Co at the Σ11 (113)[1-10] symmetric tilt grain boundary in fcc Ir, 1.17 solute atoms per nm²; RPBE (remark: the same calculation in r2SCAN missed its lab check); segregation energy at the most stable site, relative to the most stable site in bulk Ir (negative = bound) -0.11 eV